{"formula": "hexagonal CuS(0001)/cotunnite-type BaH2(100)", "xc": "r2SCAN+rVV10 with HSE06 band edges", "remark": "this method failed a lab check: a barrier's change between two metals on one substrate", "n-type SBH [eV]": 2.71, "p-type SBH [eV]": 1.09}